First-principles data

| Compound | Theory | d_min(adatom–Ru) at the saddle point of the lowest-energy hopping path [angstrom] | Vertical distance above the clean surface's outermost atom at the saddle of the minimum-barrier hop [angstrom] | Bader charge in the transition state (TS) of the easiest hop [e] | Unsigned Hirshfeld spin moment of the adatom in the transition state for the easiest hop [μ_B] |
|---|---|---|---|---|---|
| single boron adatom on a bare RuAl(110) surface | rev-vdW-DF2 | 1.85 | 1.44 | -0.31 | 0.00 |